First-principles data

According to ωB97M-V/SMD//B3LYP-D4, the H3PO4-assisted aqueous reaction SiF3-OSi(NH2)3 + H2O (Si–O cleavage, Si oxynitride cluster model) (3 additional explicit H₂O, etchant at 1 mol L⁻¹, alternative pathway (associative) rather than the lowest found) (remark: this method missed its lab check; rough, as a constrained structure stands in for a saddle) has a Gibbs energy barrier at 25 °C (largest rise from the reactants or any minimum reached first) of 44.8 kJ/mol. At the ωB97M-V/SMD//B3LYP-D4 level, the aqueous cleavage of the Si-B bond of SiH2(OH)-BH3⁻ (a cluster model of boron-doped silicon) by F⁻ with NH4⁺ (3 extra explicit H2O, [preassociated etchant] = 1 M, direct route, no adduct) (remark: this method missed its lab check) shows a Gibbs energy barrier at 25 °C (largest rise from the reactants or any minimum reached first) of 125.7 kJ/mol and a log10 of the Eyring rate per bond in s⁻¹ (25 °C, 1 mol/L of preassociated etchant) of -9.2. At the r2SCAN-D4/SMD//B3LYP-D4 with no outer waters level, the reaction [TeO(OH)2(H2O)] + C2H5NO2 ⇌ [TeO(C2H5NO2)(OH)2] + H2O in aqueous solution (ligand, in any protonation state: glycinate) (remark: not checked against measurements, and ωB97M-V/SMD's mean absolute error on binding constants is 9.3 log units) shows a log10 of the equilibrium constant at 25 °C of 2.7. At the LAK on r2SCAN geometries level, Mn-doped Si3Ge (P-4m2, 6.25% of Ge sites substituted, 7.5×10²⁰ cm⁻³) (neutral dopants arranged periodically in an ordered alloy, fixed undoped r2SCAN cell, without spin-orbit interaction) (remark: not checked against measurements) shows a shift on doping of the lowest level into which the conduction band edge splits (minority spin) of -0.047 eV, a spectral weight of the lowest level into which the conduction band edge splits (minority spin) of 64 %, a shift on doping of the second-lowest level into which the conduction band edge splits (minority spin) of 0.281 eV and a spectral weight of the second-lowest level into which the conduction band edge splits (minority spin) of 27 %. At the r2SCAN+rVV10 level, (001)-oriented polar orthorhombic Hf0.5Zr0.5O2 (space group Pca2_1) between short-circuited oxygen-terminated RuO2(100) electrodes (8 cation planes thick, ordered alloy, rutile RuO2 strained to fit the film, abrupt single-domain model, polarization counted from cubic fluorite, with 1/2 H added for each outermost cation at its top interface, polarized away from the top interface, at the interface that the polarization points away from) (remark: not checked against measurements; the film reconstructed here) shows a greatest height of the film's O beyond its outermost cations of 1.36 Å. According to r2SCAN, a ruthenium-for-indium substitution in ordered In0.25Al0.75As in P-43m, #215 (chemically ordered alloy) has a distance from the Ru atom to its nearest neighbour, As (charge +1) of 2.40 Å, a displacement of the Ru atom from the lattice site (charge +1) of 0.01 Å, a distance from the Ru atom to its nearest neighbour, As (charge 0) of 2.42 Å, a displacement of the Ru atom from the lattice site (charge 0) of 0.09 Å, a distance from the Ru atom to its nearest neighbour, As (charge -1) of 2.44 Å and a displacement of the Ru atom from the lattice site (charge -1) of 0.00 Å. At the DD-PBE0 on HSE06 geometries level, an aluminum-for-gallium substitution next to a beryllium-for-gallium substitution in β-gallia (charge 0, spin 1/2, on the Ga site with 4 O at a mean 1.84 Å and the Ga site with 6 O at a mean 2.00 Å, about C1 symmetry, nucleus: Ga with 6 O at 1.92 to 2.08 Å, 2.08 Å from the atom with the most spin, the lower in isotropic coupling's size of 2 such) shows a quadrupole coupling eQVzz/h of ⁶⁹Ga of 20.4 MHz and a net spin on the atom (in its Voronoi cell) of -0.007 electrons. At the r2SCAN on r2SCAN+rVV10 geometries level, a surface Si atom (bonded to F and 3 Si, and to N of the adsorbate; 1.1 Å below the adsorbate-free surface's top heavy atom) beside intact adsorbed Ta(NMe2)5 on fluorine-passivated Si(100)-2×1 surface with a single F on every dimer atom (adsorption density 0.85 nm⁻²) (remark: at best metastable, as a reacted form is lower) shows a Bader charge of Si (ground state) of 1.22 e and a Bader charge of Si (with the core hole, counting its charge) of 0.13 e. According to PBEsol on rescaled r2SCAN geometries, F trapped at a vacancy of C in HfC in Fm-3m (remark: not checked against measurements) has a log10 of the vacancies per host atom needed to trap half of the F (100 °C) of -60.4, a log10 of the vacancies per host atom needed to trap half of the F (400 °C) of -33.1 and a log10 of the vacancies per host atom needed to trap half of the F (800 °C) of -20.4. At the rev-vdW-DF2 level, the band of the torsion of OH bonded to Ga (one mode per cell) at the reacting site before the step O-H* + SiH3(NiPr2) → O-SiH3* + HNiPr2 on amorphous InGaZnO4 with 6.9 OH per nm² (1.2 nm² cell) (remark: such values missed their lab check in r2SCAN+rVV10; one small patch, and a learned potential made the glass) shows a harmonic wavenumber of 299 cm-1. According to harmonic transition-state theory on rev-vdW-DF2, Ru(C2H5)Cl(CO)3* + H* -> RuCl(CO)3* + C2H6* on Al/Ru-terminated RuAl (110) (remark: this method missed its lab check on barriers; a ligand is bound by another atom than usual) has a log10 of the forward rate constant in s⁻¹ (200 °C, per site at unit coverages) of -6.7, a log10 of the forward rate constant in s⁻¹ (300 °C, per site at unit coverages) of -2.9 and a log10 of the forward rate constant in s⁻¹ (400 °C, per site at unit coverages) of -0.2. According to PBE0-D3(BJ)/SMD//B3LYP-D4, the aqueous cleavage of the Si-O bond of SiF-O at a corner of the prism Si6O9, on the edge between its two triangles, whose other corners bear H (a cluster model of SiO2) by F⁻ (3 further explicit waters, etchant at 1 mol/L, associative path) (remark: this method missed its lab check; the change with temperature is unreliable) has a log10 of the Eyring rate per bond in s⁻¹ (80 °C, 1 mol/L of etchant) of 2.7. At the r2SCAN level, a silicon-for-aluminum substitution in purple gold in Fm-3m, #225 (remark: not checked against measurements) shows a solution energy (against bulk Si and bulk Al) of 0.93 eV. At the PBEsol on r2SCAN geometries level, Pd_i diffusion in ditantalum carbide in P-3m1, #164 (remark: not checked against measurements) shows a migration barrier (within the (001) plane) of 3.71 eV, a upper bound on the migration barrier (in all three dimensions) of 3.79 eV and a solution energy at the highest saddle (against bulk Pd) of 9.10 eV. According to LAK on r2SCAN geometries, a Ga atom (bonded to 4 O; 3.84 Å from the defect) at an O vacancy holding one H (charge +1; as H on metal; the missing O was bonded to 1 In and 2 Ga; nearest metals Ga at 1.8 Å, In at 2.3 Å, Ga at 3.0 Å, Ga at 3.6 Å and Ga at 3.7 Å) in non-crystalline In-Ga oxide of metal composition In:Ga = 1:5 (remark: such values missed their lab check; a learned potential made the glass; includes a lasting rearrangement of the glass; the sign means little, as η is near 1) has a quadrupole coupling C_Q of ⁷¹Ga of -19.3 MHz. At the r2SCAN level, lithium in an interstitial position in diamond (carbon) (charge-neutral, 1 unpaired spin) shows an on-site force constant of Li (softest direction) of 22.5 eV/Å², an on-site force constant of Li (intermediate direction) of 23.4 eV/Å² and an on-site force constant of Li (stiffest direction) of 34.4 eV/Å². According to harmonic transition-state theory on RPBE//rev-vdW-DF2, the reaction SiH3SiH* → SiH3* + SiH* on Mo/Si-terminated tetragonal MoSi2(110) has a log10 of the forward rate constant in s⁻¹ (200 °C) of 6.5, a log10 of the forward rate constant in s⁻¹ (300 °C) of 7.6, a log10 of the forward rate constant in s⁻¹ (400 °C) of 8.5 and a log10 of the backward rate constant in s⁻¹ (300 °C, per site at unit coverages) of 8.5. According to RPBE on r2SCAN geometries, Li on Ni's site in amorphous Ni55W45 (mean over sites) (remark: not checked against measurements; a learned potential made the glass; only 1 site gave a value; sites were chosen for an easy hop of the host's atom) has a binding energy to a neighbouring Ni vacancy (positive if they attract) of -0.34 eV. According to r2SCAN+rVV10//rev-vdW-DF2, SiCl4 adsorbed on Si-terminated NiSi2(111) precovered with 8.7 Cl per nm² (1.15 nm² cell) (remark: the same calculation in rev-vdW-DF2 missed its lab check on clean surfaces; the surface itself rearranges) has an adsorption energy (negative if bound) of -0.37 eV and a change in adsorption energy from the clean surface (positive if weaker) of 0.05 eV. According to LC-ωPBE-D3(BJ)/SMD//B3LYP-D4 with no outer waters, the aqueous conversion of [Hf(C6H5O3)(OH)3(H2O)] (distorted octahedral, singlet, ligand bound by 1 carbonyl O and 1 phenolic O) to [Hf(C6H5O3)(OH)3(H2O)2] (pentagonal bipyramidal, singlet, ligand bound by 1 carbonyl O and 1 phenolic O) (balanced by liquid water; ligand, in any protonation state: maltolate) (remark: not checked against measurements) has a standard Gibbs energy change at 25 °C of 31.3 kJ/mol. At the transition-state theory on r2SCAN+rVV10 level, the etch step (*N)2(*NH)SiH + H2O(g) → (*N)2(*NH)Si(OH) + H2(g) (H2O replacing H) on β-Si3N4(0001) with 6.0 Si-H and 6.0 NH per nm² (1.50 nm² cell) (remark: this method missed its lab check on barriers) shows a log10 of the rate of crossing the barrier in s⁻¹ (from the gas at 1 Torr, per free site, 25 °C) of -19.2, a log10 of the rate of crossing the barrier in s⁻¹ (from the gas at 1 Torr, per free site, 250 °C) of -10.4, a log10 of the rate of crossing the barrier in s⁻¹ (from the gas at 1 Torr, per free site, 600 °C) of -5.6, a log10 of the rate constant of crossing the barrier in s⁻¹ (from the adsorbed state, 25 °C) of -15.2, a log10 of the rate constant of crossing the barrier in s⁻¹ (from the adsorbed state, 250 °C) of -3.9 and a log10 of the rate constant of crossing the barrier in s⁻¹ (from the adsorbed state, 600 °C) of 2.1. At the PBEsol level, Zn at the Rh/TaN coincidence phase boundary, (111) plane of Rh against the Ta-terminated (0001) plane of WC-type TaN (1 solute per 1.00 nm², 16:13 surface unit cell match, twist angle 13.9°, TaN strain 1.5% and 1.5%) (remark: the same calculation in r2SCAN missed its lab check; an idealized interface, with no sites tried inside the TaN; the conductor would break within itself first) shows a Rice-Wang change in the work of separation per solute atom (negative if embrittling) (solute on the Rh fracture surface) of -0.51 eV. According to DD-r2SCAN, Ir on Ga's site in zinc-blende GaAs in F-43m (net spin 1 μB at charge +1 and 2 μB at charge 0) (remark: the spin is unsure; such values missed their lab check) has an emission width at 0 K (electron capture at charge +1) of 0.11 eV and an emission width at 0 K (hole capture at charge 0) of 0.11 eV. At the PBEsol (partly with r2SCAN force constants) + T-matrix and Boltzmann transport level, hydrogen in an interstitial position in zinc-blende gallium(III) antimonide (defect charge +1, concentration 1e20 cm⁻³, carrier-phonon scattering not included) (remark: the same calculation in r2SCAN missed its lab check on dopants that give free carriers; the defect's scattering is probably a little low; the host's gap nearly or wholly closes in this functional; rough, as an atom is too loosely held to be harmonic) shows a mean phonon-defect scattering rate from the force-constant change alone (0.5 THz) of 0.092 ns⁻¹, a mean phonon-defect scattering rate from the force-constant change alone (1 THz) of 7.4 ns⁻¹, a mean phonon-defect scattering rate from the force-constant change alone (1.5 THz) of 39 ns⁻¹, a mean phonon-defect scattering rate from the force-constant change alone (2 THz) of 21 ns⁻¹ and a mean phonon-defect scattering rate from the force-constant change alone (3 THz) of 3.1 ns⁻¹. According to PBEsol on HSE06 geometries, a tellurium-for-oxygen substitution in monoclinic hafnium dioxide (charge -1, spin 1/2, on the O site with 3 Hf at a mean 2.08 Å, about C1 symmetry, nucleus: Hf with 7 O at 2.04 to 2.28 Å, 3.03 Å from the atom with the most spin) (remark: hardly checked against measurements for such a metal; the orbital term is left out, and may be large; the isotropic part lacks core polarization) has an isotropic ¹⁷⁷Hf hyperfine coupling a of -12.3 MHz and an axial ¹⁷⁷Hf hyperfine coupling b (A∥ = a + 2b) of 5.72 MHz. At the HSE06 level, a strontium-for-hafnium substitution next to an yttrium-for-hafnium substitution in ordered Hf0.5Zr0.5O2 in Pc, #7 (polar orthorhombic phase, Hf and Zr in alternate (001) planes, charge 0, spin 1/2, about C1 symmetry, nucleus: O with 2 Zr at 2.07 to 2.26 Å, 1 Hf at 2.15 Å and 1 O at 2.30 Å, 2.3 Å from the atom with the most spin) (remark: a lower, rearranged state exists) shows an isotropic ¹⁷O hyperfine coupling a of -44.7 MHz, an axial ¹⁷O hyperfine coupling b (A∥ = a + 2b) of -42.0 MHz, a quadrupole coupling eQVzz/h of ¹⁷O of -3.71 MHz, a field-gradient asymmetry η of 0.56, a net spin on the atom (in its Voronoi cell) of 0.253 electrons and a net s spin on the atom (in its PAW sphere) of 0.007 electrons. At the PBEsol level, a Ga adatom on Hf(0001) shows a distance to the nearest Hf atom (at the easiest hop's saddle) of 2.69 Å, a height above the clean surface's outermost atom (at the easiest hop's saddle) of 2.08 Å and a magnitude of its Hirshfeld spin moment (at the easiest hop's saddle) of 0.00 μB. At the PBE0-D3(BJ)//ωB97X-D3(BJ) level, the pre-reaction complex of the gas-phase protolysis TiCl4 + CH3C(O)OH → Ti(CH3C(O)O)Cl3 + HCl (total electron spin 0) (remark: not checked against measurements) shows an enthalpy at 298 K relative to the separated reactants of -47.7 kJ/mol. According to HSE06 on r2SCAN geometries, a Ga atom (bonded to 4 O; 2.42 Å from the defect) at interstitial H (charge +1; as a hydroxyl; nearest metals Ga at 2.4 Å, Ga at 2.4 Å, Ga at 3.0 Å, Ga at 3.1 Å and In at 3.4 Å) in non-crystalline In-Ga oxide of metal composition In:Ga = 1:2 (remark: such values missed their lab check; a learned potential made the glass) has a quadrupole coupling C_Q of ⁷¹Ga of 19.9 MHz. According to HSE06 ΔSCF on r2SCAN+rVV10 geometries, a C atom (bonded to 2 H, N and C; one of 4 alike) of intact adsorbed Zr(NEtMe)4 on monoclinic ZrO2(-111) hydroxylated to 4.5 bridged OH groups/nm² (adsorption density 0.75 nm⁻²) (remark: not checked against measurements; a bond of the surface opens) has a core-level C 1s binding-energy shift (relative to C bonded to 2 H, N and C in gaseous Zr(NEtMe)4) of -0.91 eV. At the PBEsol (partly with r2SCAN force constants) + T-matrix and Boltzmann transport level, a nickel-for-aluminum substitution in wurtzite aluminium nitride (charge state -2, 1 unpaired electron, free-carrier scattering neglected, directionally averaged) (remark: the same calculation in r2SCAN missed its lab check on dopants that give free carriers; the defect's scattering is probably a little low; leaves out scattering by the defect's spin or reorientation; sensitive to a small gap between the defect's levels) shows a lattice thermal conductivity at 300 K (1e17 defects/cm³) of 311 W/(m K), a lattice thermal conductivity at 300 K (1e18 defects/cm³) of 299 W/(m K), a lattice thermal conductivity at 300 K (1e19 defects/cm³) of 241 W/(m K), a lattice thermal conductivity at 300 K (1e20 defects/cm³) of 114 W/(m K) and a lattice thermal conductivity at 300 K (1e21 defects/cm³) of 37.0 W/(m K). According to r2SCAN+rVV10, HfO2 in the monoclinic P21/c phase, Al substituting on 6.25% of cation sites and H on 3.12% of anion sites (zero external stress, random alloy modelled by one Hf30Al2O62H2 SQS) (remark: not checked against measurements) has a mean optical permittivity of 4.52.